Within LDA (VWN), Sc2ZnIn intermetallic (No. 123) is found to have an electronic DOS in a window of about ±0.4 eV centered on the Fermi energy of 0.721 states/eV per atom.
Sr3Ca3Ag4Zn2 (C2/m) was studied in PBEsol, where its electronic DOS in a window of about ±0.4 eV centered on the Fermi energy equals 0.719 states/eV per atom, its G_VRH equals 16.45 GPa, its VRH Young's modulus equals 42.72 GPa, its frequency of the highest optical mode at Γ in the computed cell equals 161.6 cm-1, its E_mix (ref. Ca3Ag2Zn and Sr3Ag2Zn, both Cmmm) equals 16.69 meV atom⁻¹ and its ν (Hill average) equals 0.299.
CaScPt2 intermetallic (No. 38) was studied in r2SCAN+SOC, where its electronic DOS in a window of about ±0.4 eV centered on the Fermi energy equals 0.493 states/eV per atom.
VMo3Cu4Al4 intermetallic (No. 107) (at 4 GPa) was studied in r2SCAN, where its electronic DOS in a window of about ±0.4 eV centered on the Fermi energy equals 0.442 states/eV per atom.
Within r2SCAN, CrV2ScN (chromium vanadium scandium nitride) (No. 123) (remark: doubtful: the cells may be in different spin or electronic states, so their differences needn't come from the stated change) is found to have an electronic DOS in a window of about ±0.4 eV centered on the Fermi energy of 1.002 states/eV per atom and a frequency of the highest optical mode at Γ in the computed cell of 651.4 cm-1.
Within r2SCAN, Sc3Pt2Al intermetallic (No. 71) is found to have an electronic DOS in a window of about ±0.4 eV centered on the Fermi energy of 0.577 states/eV per atom.
WMoRhAl9 intermetallic (No. 149) was studied in r2SCAN+SOC, where its electronic DOS in a window of about ±0.4 eV centered on the Fermi energy equals 0.329 states/eV per atom.
TaNb3Au intermetallic (No. 65) was studied in r2SCAN+SOC, where its electronic DOS in a window of about ±0.4 eV centered on the Fermi energy equals 0.919 states/eV per atom.
GeTe2 (No. 164) was studied in PBEsol, where its electronic DOS in a window of about ±0.4 eV centered on the Fermi energy equals 0.604 states/eV per atom.
Within LAK, InNiSb (indium nickel antimonide) (No. 216) is found to have an electronic DOS in a window of about ±0.4 eV centered on the Fermi energy of 0.355 states/eV per atom.
Within r2SCAN, Sc6Pd3Li2Ag intermetallic (No. 71) is found to have an electronic DOS in a window of about ±0.4 eV centered on the Fermi energy of 0.726 states/eV per atom, a frequency of the highest optical mode at Γ in the computed cell of 376.2 cm-1 and an E_mix (ref. Sc2PdAg and Sc2PdLi, both Fm-3m) of -3.326 meV atom⁻¹.
Within WC, MgCd3Rh4Ge2 (magnesium cadmium rhodium germanide) (No. 8) is found to have an electronic DOS in a window of about ±0.4 eV centered on the Fermi energy of 0.427 states/eV per atom.
Within PBEsol, Ti3GaC2 (P63/mmc) is found to have an electronic DOS in a window of about ±0.4 eV centered on the Fermi energy of 0.298 states/eV per atom, a G_VRH of 135.2 GPa, a VRH Young's modulus of 322.0 GPa, a stiffness matrix element C11 of 380.2 GPa, a stiffness matrix element C12 of 87.52 GPa and a stiffness matrix element C13 of 79.86 GPa.
Re4S3Se5 (No. 156) was studied in HSE06+D3(BJ), where its electronic DOS in a window of about ±0.4 eV centered on the Fermi energy equals 0.510 states/eV per atom, its G_VRH equals 42.59 GPa, its VRH Young's modulus equals 106.1 GPa, its stiffness matrix element C11 equals 162.1 GPa, its stiffness matrix element C12 equals 16.91 GPa and its stiffness matrix element C13 equals 44.90 GPa.
Within HISS, Pd6AgAu3Sn2 (Cm) is found to have an electronic DOS in a window of about ±0.4 eV centered on the Fermi energy of 0.232 states/eV per atom.
Within HSE06, Mg3Pt6CoNi2 (C2/m) is found to have an electronic DOS in a window of about ±0.4 eV centered on the Fermi energy of 0.258 states/eV per atom, a spin polarization near the Fermi level of -16.49 %, a largest local spin magnetic moment μ_spin of 2.605 μ_B and an E_mix (ref. MgPt2Ni and MgPt2Co, both Cmmm) of -5.478 meV atom⁻¹.